Calculated properties

* amorphous 2:1:3 indium-gallium-zinc oxide, O atom (bonded to 2 In, 1 Ga and 1 Zn; 2.73 Å from the defect) at an O vacancy holding one H (charge +1; as H on metal; the missing O was bonded to 4 In; nearest metals In at 2.1 Å, In at 2.2 Å, In at 2.4 Å, In at 2.7 Å and Zn at 3.0 Å): DFT (r2SCAN) (remark: not checked against measurements; a learned potential made the glass; without the cell's charged background, about 0.2 eV higher per unit of positive charge; with the core hole its sign may differ) O 1s binding energy shift in the initial-state approximation, relative to the O mean in the pristine film -0.09 eV, initial-state O 1s core-level binding energy shift relative to the same atom in the defect-free structure 0.04 eV
* amorphous 2:3:1 indium-gallium-zinc oxide, O atom (bonded to 2 In and 1 Ga; 2.73 Å from the defect) at an O vacancy with one H 5.5 Å away (charge +1; as H on metal; the missing O was bonded to 1 In and 2 Ga; the metals nearest to the vacant site are Ga at 1.8 Å, Ga at 2.1 Å, In at 2.3 Å, Ga at 2.8 Å and Ga at 3.3 Å): DFT (r2SCAN) (remark: not checked against measurements; a learned potential made the glass; without the cell's charged background, about 0.2 eV higher per unit of positive charge; with the core hole its sign may differ) O 1s binding energy shift in the initial-state approximation, relative to the O mean in the pristine film 0.19 eV, initial-state O 1s core-level binding energy shift relative to the same atom in the defect-free structure 0.31 eV
* amorphous In-Ga oxide (In:Ga = 3:1), O atom (bonded to 3 In and 1 Ga; 2.98 Å from the defect) at an O vacancy (charge 0; the missing O was bonded to 2 In and 2 Ga; nearest metals Ga at 1.5 Å, Ga at 1.7 Å, In at 2.5 Å, In at 2.7 Å and In at 3.6 Å): DFT (r2SCAN) (remark: not checked against measurements; a learned potential made the glass; with the core hole its sign may differ) O 1s binding energy shift in the initial-state approximation, relative to the O mean in the pristine film -0.04 eV, initial-state O 1s core-level binding energy shift relative to the same atom in the defect-free structure -0.07 eV
* amorphous GaZnO_x (Ga/Zn = 2/1), O atom (bonded to 2 Ga and 1 Zn; 3.87 Å from the defect) at interstitial H (charge -1; as a hydroxyl; nearest metals Ga at 2.5 Å, Ga at 2.7 Å, Ga at 3.1 Å, Ga at 3.3 Å and Ga at 3.3 Å): DFT (r2SCAN) (remark: not checked against measurements; a learned potential made the glass; metals trap two of the electrons; includes a lasting rearrangement of the glass; without the cell's charged background, about 0.2 eV higher per unit of positive charge; with the core hole its sign may differ) O 1s binding energy shift in the initial-state approximation, relative to the O mean in the pristine film 0.02 eV, initial-state O 1s core-level binding energy shift relative to the same atom in the defect-free structure -0.10 eV
* amorphous 4:1:1 indium-gallium-zinc oxide, O atom (bonded to 3 In and 1 Ga; 2.65 Å from the defect) at an O vacancy with one H 2.6 Å away (charge -1; as H on metal; the missing O was bonded to 3 In and 1 Zn; the metals nearest to the vacant site are Ga at 1.7 Å, In at 1.7 Å, In at 2.5 Å, In at 2.9 Å and Zn at 3.2 Å): DFT (r2SCAN) (remark: not checked against measurements; a learned potential made the glass; metals trap two of the electrons, and in HSE06 such forms are almost never as stable as charge +1; without the cell's charged background, about 0.2 eV higher per unit of positive charge; with the core hole its sign may differ) O 1s binding energy shift in the initial-state approximation, relative to the O mean in the pristine film 0.10 eV, initial-state O 1s core-level binding energy shift relative to the same atom in the defect-free structure -0.08 eV
* amorphous In-Ga-Zn oxide (In:Ga:Zn = 3:2:1), O atom (bonded to 1 In and 2 Ga; 3.90 Å from the defect) at interstitial H (charge -1; as H on metal; nearest metals In at 1.8 Å, In at 1.9 Å, Ga at 2.9 Å, Ga at 3.0 Å and Ga at 3.1 Å): DFT (r2SCAN) (remark: not checked against measurements; a learned potential made the glass; usually not the lowest form at this charge; includes a lasting rearrangement of the glass; without the cell's charged background, about 0.2 eV higher per unit of positive charge; with the core hole its sign may differ) O 1s binding energy shift in the initial-state approximation, relative to the O mean in the pristine film -0.37 eV, initial-state O 1s core-level binding energy shift relative to the same atom in the defect-free structure -0.35 eV
* amorphous 1:3:6 indium-gallium-zinc oxide, O atom (bonded to 1 Ga and 3 Zn; 3.43 Å from the defect) at an O vacancy (charge +2; the missing O was bonded to 1 In and 3 Zn; nearest metals Zn at 2.2 Å, Zn at 2.2 Å, Zn at 2.3 Å, In at 2.4 Å and Zn at 3.0 Å): DFT (r2SCAN) (remark: not checked against measurements; a learned potential made the glass; includes a lasting rearrangement of the glass; without the cell's charged background, about 0.2 eV higher per unit of positive charge; with the core hole its sign may differ) O 1s binding energy shift in the initial-state approximation, relative to the O mean in the pristine film -0.42 eV, initial-state O 1s core-level binding energy shift relative to the same atom in the defect-free structure -0.27 eV
* amorphous InGaO_x (In/Ga = 1/1), O atom (bonded to 1 In and 2 Ga; 3.84 Å from the defect) at interstitial H (charge -1; as a hydroxyl; nearest metals Ga at 2.4 Å, Ga at 2.6 Å, Ga at 2.6 Å, In at 2.7 Å and In at 3.4 Å): DFT (r2SCAN) (remark: not checked against measurements; a learned potential made the glass; metals trap two of the electrons, and in HSE06 such forms are almost never as stable as charge +1; without the cell's charged background, about 0.2 eV higher per unit of positive charge; with the core hole its sign may differ) O 1s binding energy shift in the initial-state approximation, relative to the O mean in the pristine film 0.36 eV, initial-state O 1s core-level binding energy shift relative to the same atom in the defect-free structure 0.07 eV
* amorphous Ga-Zn oxide (Ga:Zn = 1:1), O atom (neighbours Ga at 1.93 Å (which has 4 O), Zn at 2.00 Å (4 O), Zn at 2.04 Å (4 O), Ga at 2.14 Å (4 O); 2.56 Å from the defect) at an O vacancy holding one H (charge +1; as H on metal; the missing O was bonded to 3 Ga; nearest metals Ga at 1.9 Å, Ga at 2.4 Å, Ga at 2.8 Å, Zn at 2.9 Å and Zn at 3.4 Å): DFT (r2SCAN) (remark: not checked against measurements; a learned potential made the glass; without the cell's charged background, about 0.2 eV higher per unit of positive charge; with the core hole its sign may differ) O 1s binding energy shift in the initial-state approximation, relative to the O mean in the pristine film 0.65 eV, initial-state O 1s core-level binding energy shift relative to the same atom in the defect-free structure 0.49 eV
* amorphous Ga2O3, O atom (bonded to 3 Ga; 3.73 Å from the defect) at interstitial H (charge -1; as H on metal; nearest metals Ga at 1.6 Å, Ga at 2.0 Å, Ga at 3.1 Å, Ga at 3.6 Å and Ga at 3.6 Å): DFT (r2SCAN) (remark: not checked against measurements; a learned potential made the glass; usually not the lowest form at this charge; without the cell's charged background, about 0.2 eV higher per unit of positive charge; with the core hole its sign may differ) O 1s binding energy shift in the initial-state approximation, relative to the O mean in the pristine film 0.55 eV, initial-state O 1s core-level binding energy shift relative to the same atom in the defect-free structure -0.05 eV
* amorphous Ga-Zn oxide (Ga:Zn = 1:2), O atom (bonded to 1 Ga and 3 Zn; 2.91 Å from the defect) at an O vacancy with one H 2.1 Å away (charge +1; as H on metal; the missing O was bonded to 3 Ga; the metals nearest to the vacant site are Ga at 1.9 Å, Ga at 2.2 Å, Ga at 2.4 Å, Zn at 2.6 Å and Zn at 2.7 Å): DFT (r2SCAN) (remark: not checked against measurements; a learned potential made the glass; without the cell's charged background, about 0.2 eV higher per unit of positive charge; with the core hole its sign may differ) O 1s binding energy shift in the initial-state approximation, relative to the O mean in the pristine film 0.32 eV, initial-state O 1s core-level binding energy shift relative to the same atom in the defect-free structure 0.23 eV
* non-crystalline InGaZnO4 formed by cooling at 3 kelvin per picosecond, O atom (bonded to 2 In and 1 Ga; to 2 In, 1 Ga and 1 Zn without the defect; 2.74 Å from the defect) at an O vacancy with one H 2.3 Å away (charge -1; as H on metal; the missing O was bonded to 2 In and 1 Ga; the metals nearest to the vacant site are Ga at 1.4 Å, In at 1.8 Å, In at 2.2 Å, Ga at 3.3 Å and Zn at 3.5 Å): DFT (r2SCAN) (remark: not checked against measurements; a learned potential made the glass; metals trap two of the electrons, and in HSE06 such forms are almost never as stable as charge +1; without the cell's charged background, about 0.2 eV higher per unit of positive charge; with the core hole its sign may differ) O 1s binding energy shift in the initial-state approximation, relative to the O mean in the pristine film 0.01 eV, initial-state O 1s core-level binding energy shift relative to the same atom in the defect-free structure -0.17 eV
* amorphous In-Zn oxide (In:Zn = 1:2), O atom (bonded to 2 In and 2 Zn; 2.98 Å from the defect) at an O vacancy (charge 0; the missing O was bonded to 2 In and 2 Zn; nearest metals In at 1.5 Å, Zn at 1.9 Å, Zn at 2.4 Å, In at 2.5 Å and Zn at 2.9 Å): DFT (r2SCAN) (remark: not checked against measurements; a learned potential made the glass; includes a lasting rearrangement of the glass; with the core hole its sign may differ) O 1s binding energy shift in the initial-state approximation, relative to the O mean in the pristine film -0.04 eV, initial-state O 1s core-level binding energy shift relative to the same atom in the defect-free structure 0.10 eV
* amorphous Ga-Zn oxide (Ga:Zn = 5:1), O atom (bonded to 3 Ga; 2.85 Å from the defect) at an O vacancy holding two H (charge +2; as one H on metal and a hydroxyl; the missing O was bonded to 3 Ga; nearest metals Ga at 1.8 Å, Ga at 1.8 Å, Ga at 2.5 Å, Ga at 3.3 Å and Ga at 3.4 Å): DFT (r2SCAN) (remark: not checked against measurements; a learned potential made the glass; without the cell's charged background, about 0.2 eV higher per unit of positive charge; with the core hole its sign may differ) O 1s binding energy shift in the initial-state approximation, relative to the O mean in the pristine film 0.33 eV, initial-state O 1s core-level binding energy shift relative to the same atom in the defect-free structure 0.34 eV
* amorphous In-Zn oxide (In:Zn = 2:1), O atom (bonded to 3 In and 1 Zn; 3.63 Å from the defect) at an O vacancy (charge +2; the missing O was bonded to 2 In and 2 Zn; nearest metals Zn at 2.1 Å, In at 2.4 Å, Zn at 2.5 Å, In at 2.7 Å and In at 3.2 Å): DFT (r2SCAN) (remark: not checked against measurements; a learned potential made the glass; without the cell's charged background, about 0.2 eV higher per unit of positive charge; with the core hole its sign may differ) O 1s binding energy shift in the initial-state approximation, relative to the O mean in the pristine film 0.11 eV, initial-state O 1s core-level binding energy shift relative to the same atom in the defect-free structure 0.11 eV
* amorphous 1:1:4 indium-gallium-zinc oxide, O atom (bonded to 1 In, 1 Ga and 2 Zn; 3.07 Å from the defect) at an O vacancy (charge +2; the missing O was bonded to 1 Ga and 2 Zn; nearest metals Zn at 2.1 Å, Zn at 2.3 Å, Ga at 2.9 Å, Zn at 3.1 Å and Zn at 3.2 Å): DFT (r2SCAN) (remark: not checked against measurements; a learned potential made the glass; without the cell's charged background, about 0.2 eV higher per unit of positive charge; with the core hole its sign may differ) O 1s binding energy shift in the initial-state approximation, relative to the O mean in the pristine film 0.52 eV, initial-state O 1s core-level binding energy shift relative to the same atom in the defect-free structure 0.12 eV
* amorphous In-Ga-Zn oxide (In:Ga:Zn = 3:1:1), O atom (bonded to 3 In and 1 Ga; 3.00 Å from the defect) at an O vacancy holding one H (charge +1; as H on metal; the missing O was bonded to 3 In; nearest metals In at 2.0 Å, In at 2.1 Å, In at 2.3 Å, Zn at 2.8 Å and Ga at 3.3 Å): DFT (r2SCAN) (remark: not checked against measurements; a learned potential made the glass; includes a lasting rearrangement of the glass; without the cell's charged background, about 0.2 eV higher per unit of positive charge; with the core hole its sign may differ) O 1s binding energy shift in the initial-state approximation, relative to the O mean in the pristine film 0.22 eV, initial-state O 1s core-level binding energy shift relative to the same atom in the defect-free structure -0.04 eV
* amorphous InZnO_x (In/Zn = 1/5), O atom (bonded to 1 In and 3 Zn; 3.78 Å from the defect) at an O vacancy holding one H (charge -1; as H on metal; the missing O was bonded to 1 In and 3 Zn; nearest metals Zn at 1.7 Å, Zn at 1.9 Å, In at 2.1 Å, Zn at 2.6 Å and Zn at 2.9 Å): DFT (r2SCAN) (remark: not checked against measurements; a learned potential made the glass; it may ionize in a larger cell; metals trap two of the electrons, and in HSE06 such forms are almost never as stable as charge +1; without the cell's charged background, about 0.2 eV higher per unit of positive charge; with the core hole its sign may differ) O 1s binding energy shift in the initial-state approximation, relative to the O mean in the pristine film 0.22 eV, initial-state O 1s core-level binding energy shift relative to the same atom in the defect-free structure -0.24 eV
* amorphous InGaO_x (In/Ga = 1/2), O atom (bonded to 3 In and 1 Ga; 3.72 Å from the defect) at an O vacancy holding one H (charge +1; as H on metal; the missing O was bonded to 3 Ga; nearest metals Ga at 1.9 Å, Ga at 2.3 Å, Ga at 2.7 Å, Ga at 2.9 Å and Ga at 2.9 Å): DFT (r2SCAN) (remark: not checked against measurements; a learned potential made the glass; without the cell's charged background, about 0.2 eV higher per unit of positive charge; with the core hole its sign may differ) O 1s binding energy shift in the initial-state approximation, relative to the O mean in the pristine film 0.04 eV, initial-state O 1s core-level binding energy shift relative to the same atom in the defect-free structure 0.00 eV
* amorphous In-Ga oxide (In:Ga = 1:5), O atom (bonded to 3 Ga; 3.84 Å from the defect) at an O vacancy holding one H (charge -1; as H on metal; the missing O was bonded to 1 In and 2 Ga; nearest metals Ga at 1.6 Å, In at 1.7 Å, Ga at 2.2 Å, Ga at 3.3 Å and In at 3.4 Å): DFT (r2SCAN) (remark: not checked against measurements; a learned potential made the glass; metals trap two of the electrons, and in HSE06 such forms are almost never as stable as charge +1; includes a lasting rearrangement of the glass; without the cell's charged background, about 0.2 eV higher per unit of positive charge; with the core hole its sign may differ) O 1s binding energy shift in the initial-state approximation, relative to the O mean in the pristine film 0.93 eV, initial-state O 1s core-level binding energy shift relative to the same atom in the defect-free structure 0.23 eV
* amorphous In-Zn oxide (In:Zn = 5:1), O atom (bonded to 4 In; 2.92 Å from the defect) at an O vacancy (charge +2; the missing O was bonded to 3 In; nearest metals In at 1.9 Å, In at 2.1 Å, In at 3.0 Å, In at 3.6 Å and In at 3.7 Å): DFT (r2SCAN) (remark: not checked against measurements; a learned potential made the glass; includes a lasting rearrangement of the glass; without the cell's charged background, about 0.2 eV higher per unit of positive charge; with the core hole its sign may differ) O 1s binding energy shift in the initial-state approximation, relative to the O mean in the pristine film 0.05 eV, initial-state O 1s core-level binding energy shift relative to the same atom in the defect-free structure 0.00 eV